Task: estimate the DFT-LDA result for PPbSbZn$_2$ (P4mm, #99) (under 4 GPa pressure).
Answer: volume per atom 22.0 Å3/atom

Task: estimate the GGA-PBEsol result for Mo$_7$N$_8$Nb (P3m1, #156) (-1% [0001] uniaxial strain).
Answer: near-Fermi-level density of states (DOS, window half-width ≈ 0.4 eV) 0.427 states/eV per atom, strain energy 1.996 meV/atom and σ$_{uniaxial}$ (tensile > 0) -6.489 GPa

Q: What does GGA-PBE give for Al$_3$B$_2$GaP$_6$ (Cm, #8) ((100)-plane biaxial strain: -4.5%) (remark: doubtful)?
A: The CBM effective mass is 0.34 mₑ.

Q: What does DFT-LDA give for Mg2PbSbBr3 (P4/mmm) (at 1 GPa)?
A: The relative change in volume ΔV/V$_0$ is -2.316 %.

Q: What does r2SCAN+rVV10 give for SbVSe4 (P-6m2)?
A: The DOS spin polarization near E$_F$ is 25.91 % and the largest local spin magnetic moment μ$_{spin}$ is 1.199 Bohr magnetons.

Q: What does MACE-MPA-0 (machine-learned potential) give for Al$_3$CoCuNi (P3m1, #156)?
A: The polycrystalline shear modulus in the Voigt-Reuss-Hill approximation is 64.59 GPa, the modulus of elasticity (Hill average) is 171.3 GPa, the elastic constant C$_{11}$ is 280.2 GPa, the elastic constant C$_{12}$ is 120.6 GPa, the elastic constant C$_{13}$ is 91.22 GPa and the elastic constant C$_{33}$ is 309.7 GPa.

Q: What does GGA-PBE give for FeMn$_2$Ni (P4/mmm, #123) (uniaxial [110] strain of -2.25%, laterally clamped)?
A: The near-Fermi-level density of states (DOS, window half-width ≈ 0.2 eV) is 0.959 states/eV per atom, the DOS spin polarization near E$_F$ is 33.68 %, the largest local spin magnetic moment μ$_{spin}$ is 3.476 Bohr magnetons, the strain energy is 6.462 meV/atom and the σ$_{uniaxial}$ (tensile > 0) is -7.661 GPa.

Task: estimate the GGA-PBEsol result for ruthenium(IV) sulfide (Pa-3, #205) (using the RuSe$_2$ cell parameters).
Answer: harmonic mean of the directional hole effective masses 1.135 mₑ

Task: estimate the GGA-PBEsol result for silicon diphosphate (P6$_3$/m, #176) ((0001)-plane biaxial strain: +3%).
Answer: strain energy 8.046 meV/atom and mean in-plane stress σ$_∥$ (positive = tensile) 4.067 GPa

Q: What does MACE-MPA-0 (machine-learned potential) give for Nb$_3$O$_8$Zr (Cmmm, #65)?
A: The polycrystalline shear modulus in the Voigt-Reuss-Hill approximation is 73.48 GPa, the modulus of elasticity (Hill average) is 198.0 GPa, the ν$_H$ is 0.347, the v$_L$ (polycrystal) is 7.556 km s⁻¹, the polycrystalline shear wave velocity is 3.654 km s⁻¹ and the Debye temperature Θ$_D$ from the average sound velocity is 526.6 K.

Task: estimate the GGA-PBEsol result for C$_2$PbSi$_2$Sn (P3m1, #156) (using the GeSi$_2$C$_2$Sn cell parameters).
Answer: average nearest-neighbor distance ⟨d$_{NN}$⟩ 2.073 Å and avg. NN distance at the Pb site (4 neighbors) 2.477 Å

Q: What does PET-OMat-S (machine-learned potential) give for Fe$_2$Th (Fd-3m, #227) (using the ThOs$_2$ cell parameters)?
A: The bulk elastic modulus is 151 GPa.

Q: What does GGA-PBEsol give for lanthanum lutetium oxide (R-3c, #167)?
A: The volume per atom is 14.5 Å3/atom.

Q: What does HSE give for indium mononitride?
A: The calculated E$_g$ is 0.72 eV.
Experimentally, it has a band gap of 0.7 eV (approximate).

Q: What does MACE-MPA-0 (machine-learned potential) give for CGa$_2$O (R-3m, #166)?
A: The elastic constant C$_{11}$ is 283.5 GPa, the elastic constant C$_{12}$ is 145.0 GPa, the elastic constant C$_{13}$ is 109.5 GPa, the elastic constant C$_{33}$ is 330.4 GPa and the elastic constant C$_{44}$ is -21.90 GPa.

Task: estimate the GGA-PBE result for As$_3$GaInSb (P3m1, #156).
Answer: near-Fermi-level density of states (DOS, window half-width ≈ 0.2 eV) 0.175 states/eV per atom

Task: estimate the PET-OMAD-S (machine-learned potential) result for YGaS3 (R3c) (at 0.5 GPa).
Answer: bulk elastic modulus 67 GPa

Task: estimate the GGA-PBEsol result for KTaO3 (Pm-3m).
Answer: highest phonon frequency at q = 0 for the cell used in the calculation 919.5 cm-1

Task: estimate the r²SCAN result for AgSb (P6$_3$/mmc, #194).
Answer: near-Fermi-level density of states (DOS, window half-width ≈ 0.2 eV) 0.412 states/eV per atom and mean Fermi speed 8.229 10⁵ m/s

Q: What does r2SCAN+rVV10 give for In$_3$Zr (Pm-3m, #221)?
A: The bulk elastic modulus is 85 GPa.

Task: estimate the SevenNet-0 (machine-learned potential) result for BiGa$_3$LiTl$_3$ (P4mm, #99).
Answer: volume per atom 25.2 Å3/atom

Task: estimate the GW (G₀W₀@PBE) result for BaCdFeH6 (F-43m).
Answer: calculated E$_g$ 1.85 eV

Q: What does PET-MAD-S 1.6 (machine-learned potential) give for Hg$_4$Se$_5$Zn (R3m, #160) (remark: without LO-TO splitting)?
A: The top zone-centre optical mode is 216 cm-1.

Q: What does GGA-PBE give for Ge$_3$Ti$_3$V$_2$ (P6$_3$/mcm, #193)?
A: The ΔH$_f$ is -0.61 eV atom⁻¹.